DFT results

Calculations on TiMo2Ni9 [R3m, no. 160] (uniaxial strain ε = +1% along [0001]) with PET-OMat-S (machine-learned potential) yield a strain energy of 0.935 meV per atom and a uniaxial tensile stress (negative in compression) of 2.560 GPa.